| compound | case | method | remark | thermodynamic energy threshold E_thr at 0 K [eV] |
|---|---|---|---|---|
| the gas-phase ion-pair formation e⁻ + Mn(SiH3)(CO)4 → Mn(SiH3)(CO)3⁻ + CO⁺ + e⁻ | - | PBE0-D3(BJ)//ωB97X-D3(BJ) | not checked against measurements; the double hybrid and the other functionals disagree; a ground state's spin is unsure | 13.47 |
| gas-phase dissociative ionization e⁻ + Pt(MeCp)HMe2 → Pt(MeCp)Me2 + H⁺ + 2 e⁻ | - | ωB97M-V//ωB97X-D3(BJ) | not checked against measurements | 16.30 |
| gas-phase dissociative electron attachment e⁻ + Y(NHMe)3 → Y(NHMe)2 + NHMe⁻ | - | CCSD(T)//ωB97X-D3(BJ) | not checked against measurements | 3.38 |
| gas-phase dissociative ionization e⁻ + VH(OEt)3 → V(OEt)3 + H⁺ + 2 e⁻ | - | B2GP-PLYP-D3(BJ)//ωB97X-D3(BJ) | not checked against measurements | 15.87 |
| gas-phase dissociative ionization e⁻ + Hdmamp → dmamp + H⁺ + 2 e⁻ | parent molecule: 1-dimethylamino-2-methyl-2-propanol, dmamp: 1-dimethylamino-2-methyl-2-propoxyl radical | CCSD(T)//ωB97X-D3(BJ) | - | 18.16 |
| gas-phase dissociative electron attachment e⁻ + BMe2(NC4H8) → BMe2⁻ + NC4H8 | ligand: pyrrolidino | r2SCAN-D4//ωB97X-D3(BJ) | not checked against measurements | 5.06 |
| dissociative electron capture by gaseous Co(CF₃)(CO)₃ to form the Co(CF₃)(CO)₂⁻ anion and neutral CO | - | r2SCAN-D4//ωB97X-D3(BJ) | not checked against measurements; the double hybrid and the other functionals disagree; a ground state's spin is unsure | -0.71 |
| gas-phase dissociative ionization e⁻ + InCl2(iPr-amd) → InCl(iPr-amd)⁺ + Cl + 2 e⁻ | iPr-amd: N,N'-diisopropylacetamidinato | r2SCAN-D4//ωB97X-D3(BJ) | not checked against measurements | 10.31 |
| gas-phase ion-pair formation e⁻ + MnCp(CO)(PH3) → MnCp(CO)⁻ + PH3⁺ + e⁻ | - | PBE0-D3(BJ)//ωB97X-D3(BJ) | not checked against measurements; a ground state's spin is unsure | 9.72 |
| gas-phase dissociative ionization e⁻ + Pt(CO)3(py) → Pt(CO)2(py) + CO⁺ + 2 e⁻ | py: pyridine | ωB97M-V//ωB97X-D3(BJ) | not checked against measurements | 14.85 |
| the gas-phase ion-pair formation e⁻ + Cu(MeCp)2 → Cu(MeCp)⁺ + MeCp⁻ + e⁻ | - | ωB97M-V//ωB97X-D3(BJ) | not checked against measurements | 7.57 |
| gas-phase dissociative electron attachment e⁻ + PMe2(tBu) → PMe(tBu)⁻ + CH3 | - | ωB97M-V//ωB97X-D3(BJ) | not checked against measurements | 2.35 |